Calculated properties

We ran HSE06 on an Al(In)-Mo(In) pair in cubic indium oxide (charge +2, spin 1/2, on the In site with 6 O at a mean 2.18 Å and the In site with 6 O at a mean 2.19 Å, about C1 symmetry, nucleus: In with 6 O at 2.11 to 2.27 Å, 3.34 Å from the atom with the most spin) (remark: the isotropic part lacks core polarization) and found that its ¹¹⁵In isotropic hyperfine constant is 220 MHz and its b(¹¹⁵In) (A∥ = a + 2b) is 4.51 MHz.